Calculated properties

constrained RPA (on r²SCAN's bands without spin) gives VSi$_{2}$O$_{6}$ (P$\bar{1}$) (bands: r2scan) a U_cRPA (frontier d bands) of 3.4 eV, a U_cRPA/W for the frontier d states of 6.65 and an interionic electron-transfer cost normalised to the hopping-induced spread of the orbitals of 5.34.